Relaxed structures from a DFT study of C on Si's site next to vanadium (V, which isn't a vacancy) on Si's site in SiC (P63mc); 4H polytype, on the quasi-cubic site of Si and the quasi-cubic site of Si

They can include metastable forms, forms that only their symmetry keeps from distorting, and reference structures, such as a clean host or a free molecule. Many lattices were held, and may come from another functional. Learned potentials proposed many of the starting structures, and made any amorphous part.

A supercell with the defect (81 C, 78 Si and 1 V atoms, net moment 1 μB), relaxed in HSE06:
160
Lattice="-6.1558 10.6622 0 7.6948 -2.6655 -10.0772 -12.3116 -5.3311 0" pbc="T T T"
Si 0.035 -5.344 -10.068
Si 1.564 -2.702 -10.071
Si 4.571 -2.706 -10.066
Si 3.083 -0.001 -10.076
Si -7.696 2.662 -10.076
Si -4.607 2.713 -10.071
Si -1.562 2.712 -10.072
C -3.122 5.333 -10.074
C -3.095 5.333 -8.404
C -6.156 -5.335 -8.191
C -3.076 -5.328 -8.187
C -7.692 -2.665 -8.191
C -4.616 -2.667 -8.188
C -1.54 -2.663 -8.188
C 1.534 -2.662 -8.187
C 4.612 -2.658 -8.186
C -9.229 -0.002 -8.187
C -6.152 0.002 -8.188
C -3.078 0 -8.189
C -0.001 0.003 -8.19
C 3.079 0.005 -8.186
C -10.77 2.671 -8.188
C -7.696 2.664 -8.185
C -4.62 2.664 -8.186
C -1.54 2.666 -8.192
C 1.542 2.666 -8.19
C -6.164 5.331 -8.183
C 0.002 5.351 -8.16
Si -4.616 -6.217 -7.558
Si -6.157 -3.557 -7.562
Si -3.077 -3.553 -7.557
Si -0.005 -3.552 -7.557
Si -7.691 -0.889 -7.557
Si -4.617 -0.889 -7.558
Si -1.541 -0.888 -7.557
Si 1.539 -0.886 -7.562
Si 4.614 -0.886 -7.556
Si -9.235 1.776 -7.558
Si -6.158 1.776 -7.555
Si -3.08 1.776 -7.561
Si 0 1.781 -7.564
Si 3.08 1.78 -7.556
Si -7.699 4.441 -7.554
Si 1.537 4.443 -7.568
Si -4.607 4.451 -7.609
Si -1.562 4.457 -7.623
Si -3.084 7.089 -7.611
Si -0.003 7.121 -7.557
C -7.695 -6.217 -5.658
C -9.231 -3.551 -5.658
C -6.159 -3.556 -5.666
C -3.079 -3.553 -5.659
C -10.773 -0.889 -5.667
C -7.694 -0.89 -5.659
C -4.62 -0.89 -5.663
C -1.541 -0.888 -5.658
C 1.539 -0.888 -5.666
C -12.312 1.786 -5.662
C -9.236 1.777 -5.662
C -6.158 1.774 -5.656
C -3.08 1.77 -5.663
C 0 1.78 -5.669
C -10.775 4.445 -5.662
C -7.7 4.443 -5.657
C -4.605 4.448 -5.697
C -1.558 4.45 -5.703
C -6.165 7.112 -5.658
C -3.08 7.092 -5.697
Si -4.615 2.669 -5.052
Si -1.543 2.67 -5.056
Si -6.15 5.33 -5.056
Si -3.079 5.331 -5.052
Si -0.007 5.333 -5.062
Si -4.614 7.993 -5.055
Si -1.542 7.995 -5.051
Si -9.233 -5.329 -5.038
Si -6.153 -5.327 -5.031
Si -10.771 -2.662 -5.041
Si -7.689 -2.663 -5.03
Si -4.621 -2.666 -5.049
Si -1.547 -2.66 -5.025
Si -9.235 0 -5.041
Si -6.156 -0.005 -5.028
Si -3.081 -0.007 -5.031
Si 0.001 0.004 -5.045
Si -10.774 2.668 -5.039
Si -7.697 2.665 -5.035
Si -9.241 5.335 -5.033
C -4.626 -2.669 -3.173
C -12.315 -0.006 -3.164
C -9.234 -0.002 -3.151
C 0 0.002 -3.157
C -13.851 2.666 -3.156
C -10.774 2.664 -3.151
C -4.615 2.665 -3.157
C -1.539 2.66 -3.159
C -6.148 5.324 -3.167
C -3.075 5.329 -3.159
C -4.612 7.992 -3.162
C -9.234 -5.332 -3.148
C -10.768 -2.666 -3.15
C -7.685 -2.664 -3.133
C -6.155 -0.014 -3.129
C -3.086 -0.016 -3.133
C -7.698 2.664 -3.143
C -12.306 5.34 -3.133
C -9.251 5.336 -3.139
C -7.709 7.999 -3.111
Si -10.771 -4.442 -2.519
Si -7.696 -4.443 -2.511
Si -12.31 -1.781 -2.526
Si -9.226 -1.777 -2.518
Si -6.129 -1.799 -2.484
Si -3.132 -1.796 -2.484
Si -13.847 0.889 -2.527
Si -10.774 0.886 -2.527
Si -7.694 0.882 -2.517
Si -4.619 0.889 -2.515
Si -1.543 0.877 -2.525
Si -15.387 3.553 -2.521
Si -12.308 3.56 -2.522
Si -9.239 3.558 -2.518
Si -6.153 3.551 -2.523
Si -3.075 3.552 -2.526
Si -7.691 6.197 -2.533
Si -4.613 6.216 -2.528
Si -10.778 6.259 -2.487
Si -6.143 8.892 -2.526
C -7.679 6.141 -0.664
C -10.768 -4.435 -0.622
C -12.307 -1.79 -0.626
C -9.201 -1.775 -0.622
C -1.56 0.843 -0.627
C -13.838 0.896 -0.628
C -10.77 0.886 -0.627
C -7.682 0.868 -0.622
C -4.623 0.895 -0.62
C -6.147 3.544 -0.626
C -3.069 3.549 -0.628
C -15.373 3.552 -0.624
C -12.289 3.587 -0.625
C -9.249 3.576 -0.623
C -13.858 6.217 -0.617
C -4.607 6.212 -0.629
C -10.786 6.426 -0.553
C -9.516 8.791 -0.555
C -6.086 8.912 -0.648
C -6.009 -1.881 -0.549
V -7.753 8.007 -0.067
Si -12.306 -5.331 -0.001
Si -10.756 -2.665 -0.001
Si -15.379 -0.002 -0.006
Si -12.309 -0.007 -0.004
Si -9.229 -0.002 -0.002
Si -1.543 2.643 -0.005
Si -16.911 2.658 -0.001
Si -13.834 2.678 -0.003
Si -10.773 2.668 -0.002
Si -7.693 2.667 -0.003
Si -6.145 5.321 0
